First-principles data

monoclinic Ba2YV3O11 (space group #14) by r2SCAN+SOC → spin splitting of the valence band 0.00 meV, spin-splitting parameter α of the valence band 0.00 eV Å, spin splitting Δ_CB 0.00 meV, k-linear conduction-band spin-splitting coefficient 0.00 eV Å
pyrochlore Bi2Pt2O7 by r²SCAN → number of 2p electrons per oxygen atom in filled states 4.9, occupied O 2p band center relative to the valence band maximum -4.38 eV
hexagonal Zr3RhAu2Zn3 (space group #189) by r²SCAN → Im ε_inter at ħω = 0.5 eV 99, Im ε_inter at ħω = 0.75 eV 45, Im ε_inter at ħω = 1 eV 28, Im ε_inter at ħω = 1.25 eV 17, Im ε_inter at ħω = 1.5 eV 18, Im ε_inter at ħω = 2 eV 22
rhombohedral Rb4La3UTe8 (space group #166) by r2SCAN+rVV10 → net magnetic moment μ 0.19 μ_B/atom